Simulation summary

CsPF6 (R-3m); r²SCAN; V_zz(F): 18.9 ×10²¹ V/m²; η_Q(F): 0.03
CeHPo (P-6m2); r²SCAN (remark: Four compounds that might be among its lowest competing phases went uncalculated, so the energy above the hull may be too low); E above hull: 0.0 meV per atom